Calculated properties

Task: estimate the r2SCAN+rVV10 result for the (100) tetragonal ordered Mg₀.₄Cd₀.₆Se surface (space group #119) (Mg₂Cd₃Se₅-terminated, with Mg₂Cd₃Se₅ beneath, from the bulk band edges).
Answer: electron affinity 4.44 eV

Task: estimate the r2SCAN with HSE06 band edges result for the point defect Cl_{O} in orthorhombic Pb(OH)I (lead iodide hydroxide) (space group #62) (chemical potentials set by the host's decomposition products).
Answer: formation energy with Fermi level at valence band top (charge +1) 0.51 eV, formation energy with Fermi level at valence band top (charge 0) 3.18 eV and formation energy with Fermi level at valence band top (charge -1) 4.75 eV

Task: estimate the HSE06 result for a nearest-neighbor Si_{Ga}–Si_{Ga} pair in zinc-blende gallium(III) arsenide (space group #216).
Answer: binding energy (positive if they attract) (Fermi level at the valence band's top) -0.31 eV, binding energy (positive if they attract) (Fermi level at mid-gap) -0.31 eV, binding energy (positive if they attract) (Fermi level at the conduction band's bottom) -0.31 eV and binding energy (positive if they attract) (between neutral defects) -0.31 eV

Task: estimate the r2SCAN with HSE06 band edges result for the point defect V_{Y} in hexagonal YInO₃ (yttrium indium oxide) (space group #185) (on the 4b lattice site, (x, y, z) = (1/3, 2/3, 0.04)).
Answer: emission width at 300 K (electron capture at charge -2) 0.60 eV